formula  space group  system  functional  remark  substitution energy [eV]
trigonal Mg2AsCl  P3m1, No. 156  sulfur at the arsenic position, biaxially strained by -1.2% in the ordered crystal's own (0001) plane, 1 out of 9  PBEsol  doubtful  -0.47
LiBiPb2O6  R3  Hf substituting for Pb (site 2 of 2), 1 in 6  SevenNet-0 (machine-learned potential)  -  -7.75
trigonal Al3GaN3P  P3m1, No. 156  silicon at the aluminum position (next to 1 N), site fraction 1/12  PBE  -  0.76
Sb2Se2Te  -  bromine at the tellurium position in a sheet, site fraction 1/7  PET-OMat-S (machine-learned potential)  -  -0.87
4H-SiC  -  phosphorus at the carbon position (site 2 of 2), site fraction 1/16  SevenNet-l3i5+D3(BJ) (machine-learned potential)  -  1.41
CsCl-type ZnMn  -  cadmium at the zinc position, site fraction 1/16  MACE-MPA-0 (machine-learned potential)  -  0.78
trigonal WNb4CN4  P3m1, No. 156  sulfur at the carbon position, site fraction 1/4  PET-MAD-S 1.6 (machine-learned potential)  -  0.25
2H-AlAuO2  P63/mmc, No. 194  cadmium at the aluminum position, site fraction 1/8  PET-OMat-S (machine-learned potential)  -  6.30
monoclinic IrRh3O8  C2/m, No. 12  indium at the rhodium position (site 1 of 2), site fraction 1/6  RPBE  doubtful: it includes the strain energy of another functional's geometry  -0.62
rhombohedral ordered InP0.5As0.5  R3m, No. 160  lead at the indium position (next to 3 As and 1 P), in-plane biaxial strain of +3%, (0001) orientation (pseudocubic {111}), 1-in-14 substitution  r2SCAN  doubtful: it includes the strain energy of another functional's geometry  1.08
TiTaC2  R-3m  P substituting for C, 1 in 14  PBE  doubtful: it includes the strain energy of another functional's geometry  1.46
tetragonal NiTiSi2  P4/mmm, No. 123  scandium at the titanium position, site fraction 1/8  PBE  -  0.18
cubic Ge3C5  P-43m, No. 215  boron at the germanium position, site fraction 1/24  PBE  -  -0.09
rhombohedral Ta4HfC5  R-3m, No. 166  zirconium at the hafnium position, site fraction 1/4  r2SCAN  -  0.16
CuPt-ordered Ga0.5Al0.5As  -  indium at the gallium position, site fraction 1/7  r2SCAN+D3(BJ)  doubtful: it includes the strain energy of another functional's geometry  0.22
MnPt2Ni9  P2/m  Cu substituting for Pt, 1 in 4  PBEsol  -  0.36